{"compound": "monoclinic Ge1 In1 Pt1", "space_group": "C2/m", "method": "r2SCAN meta-GGA", "second-order elastic constant C44 [GPa]": 64.9, "second-order elastic constant C55 [GPa]": 61.8, "second-order elastic constant C66 [GPa]": 45.1, "second-order elastic constant C15 [GPa]": -14.0, "second-order elastic constant C25 [GPa]": 7.5, "second-order elastic constant C35 [GPa]": 0.4}
{"compound": "tetragonal Au1 Nb1 Pd1 Zn1", "space_group": "P4mm", "method": "r2SCAN meta-GGA", "mean atomic volume [Å³ per atom]": 16}
{"compound": "monoclinic K1 P1 S5 V1", "space_group": "C2/m", "method": "r²SCAN+rVV10", "E above hull [meV atom⁻¹]": 0.0, "cohesive energy of the solid [eV atom⁻¹]": 4.01, "mass density [g/cm^3]": 2.48}
{"compound": "monoclinic La3 N1 Te3", "space_group": "C2/m", "method": "r²SCAN+rVV10", "occupation n_5s per Te atom": 1.7, "occupied Te 5s band center relative to the valence band maximum [eV]": -10.31, "occupation n_5p per Te atom": 4.6, "occupied Te 5p band center relative to the valence band maximum [eV]": -1.92}
{"compound": "triclinic O7 Te3 Tl2", "space_group": "P-1", "method": "r2SCAN meta-GGA", "theoretical VBM–CBM gap [eV]": 3.1}
{"compound": "V2CrCo", "space_group": "P4/mmm", "method": "r2SCAN meta-GGA", "abs. cross section per particle volume (small sphere in water, 400–700 nm) [μm²/μm³]": 7.3, "abs. cross section per particle volume (small sphere in water, 700–1350 nm) [μm²/μm³]": 4.0}
{"compound": "monoclinic Pb1 S6 Sn3", "space_group": "P21/m", "method": "r²SCAN+rVV10", "mean atomic volume [Å³ per atom]": 24}
{"compound": "monoclinic Cu2 Ga4 Ti3", "space_group": "C2/m", "method": "r2SCAN meta-GGA", "average Bader volume of Ti [Å³]": 11.3, "average Bader volume of Cu [Å³]": 15.0, "average Bader volume of Ga [Å³]": 17.0}